First-principles data

[optPBE-vdW] Sc₂Pt₂Ga, film with its surfaces parallel to the (100) planes, thickness ≈ 8 Å, indices referred to the ordered cell: electron work function = 4.3 eV
[HSE06] UTcC₂ (No. 62), (001) facet, thickness t = 11.0 Å: electron work function = 4.8 eV
[r²SCAN] IrRhAl₄, film with its surfaces parallel to the (010) planes, thickness ≈ 7 Å, indices referred to the ordered cell: electron work function = 4.5 eV
[GGA-PBEsol] YSc2Sb3 (I4/mmm), (100) surface, 6.3 Å film: electron work function = 4.1 eV
[r²SCAN+SOC] SrRuSn₃ (No. 107), (100) facet, thickness t = 9.6 Å: electron work function = 3.9 eV
[LDA] Ni₃GeSi (No. 187), (11-20) facet, thickness t = 11.4 Å: electron work function = 5.2 eV
[PBEsol+D3(BJ)] UIrSi₃ (No. 107), (100) facet, thickness t = 8.2 Å: electron work function = 4.2 eV
[HSE06] HfIrCoIn (No. 216), (110) facet, thickness t = 4.5 Å (remark: doubtful): electron work function = 3.9 eV